According to DFT (r2SCAN), InCu4 (Imma) has a reflectance (450 nm) of 51 %, a reflectance (550 nm) of 61 %, a reflectance (633 nm) of 72 % and a reflectance (650 nm) of 76 %. According to r2SCAN+rVV10, PSeS3 (P21/c) has a mean Bader basin volume (P) of 11.6 Å³, a mean Bader basin volume (Se) of 27.1 Å³ and a mean Bader basin volume (S) of 29.8 Å³. At the DFT (r2SCAN) level, ScAg4 (I4/m) shows a nearest neighbours (Ag–Ag) of 2.91 Å and a nearest neighbours (Sc–Ag) of 2.92 Å. According to r2SCAN+rVV10, Pb4GeTeS4 (R3m) has a volume of 26 Å³ per atom. At the DFT (r2SCAN) level, PdZnLiF6 (P42nm) shows a volume of 11 Å³ per atom. At the DFT (r2SCAN) level, Ga2Ru3La (P6/mmm) shows a colour CIELAB (L*) of 79, a colour CIELAB (a*) of 2, a colour CIELAB (b*) of 4 and a colour CIELAB (C*) of 5. At the DFT (r2SCAN) level, PtSr2O3 (Immm) shows an energy above hull of 22 meV/atom, a cohesive energy of 5.23 eV/atom, a density of 7.59 g/cm³ and a formation energy with spin-orbit coupling of -2.258 eV/atom. At the r2SCAN+rVV10 level, Bi2Sr4N (Cmmm) shows a field gradient Vzz (Bi) of 34.6 ×10²¹ V/m², a field gradient's asymmetry (Bi) of 0.06, a quadrupole coupling size (Bi) of 353 MHz, a highest NQR line (Bi) of 58.8 MHz, a field gradient Vzz (N) of -1.39 ×10²¹ V/m² and a field gradient's asymmetry (N) of 0.41. At the DFT (r2SCAN) level, Ga5Zn3Ca4 (Pm) (remark: metallic, and in good metals electrons carry most of the heat) shows a bulk over shear modulus of 1.32, a longitudinal sound speed of 4.88 km/s, a transverse sound speed of 2.99 km/s, a mean sound speed of 3.30 km/s, a Debye temperature of 358 K and a minimum lattice thermal conductivity of 0.80 W/(m K). At the DFT (r2SCAN) level, Pt2Y7Se2 (Imm2) shows a bulk modulus of 69 GPa. According to hybrid DFT (HSE06), C11H11FO2 (P21) has a computed least direct gap of 4.70 eV and a computed band gap with spin-orbit coupling of 4.64 eV. According to DFT (r2SCAN), BiAgGe2O6 (C2/c) has a mean Bader charge (Ag) of 0.68 e, a mean Bader charge (Bi) of 2.06 e, a mean Bader charge (Ge) of 2.47 e and a mean Bader charge (O) of -1.28 e. According to DFT (r2SCAN), CoLaGe (P4/nmm) has a bulk modulus of 62 GPa. According to r2SCAN+SOC, SnPb2CaBr8 (P2/m) has a valence spin splitting of 0.00 meV, a valence spin splitting coefficient α of 0.00 eV Å, a conduction spin splitting of 0.00 meV and a conduction spin splitting coefficient α of 0.00 eV Å. According to r2SCAN shifted to the HSE06 gap, Chevrel-phase Mo6ThS8 has a refractive index at long wavelengths of 3.89, an electronic permittivity of 15.1, a refractive index at 589 nm of 4.72, a birefringence at long wavelengths of 0.213, a birefringence at 589 nm of 0.534 and an onset of direct absorption at 1 per μm of 1.58 eV. At the DFT (r2SCAN) level, Al5Y4Si2 (P2/m) shows an electrons per atom (filled shells, Y 4d) of 2.2, a band centre from the Fermi level (filled shells, Y 4d) of -1.89 eV, an electrons per atom (filled shells, Al 3p) of 2.2, a band centre from the Fermi level (filled shells, Al 3p) of -2.54 eV, an electrons per atom (filled shells, Si 3p) of 3.0 and a band centre from the Fermi level (filled shells, Si 3p) of -3.40 eV.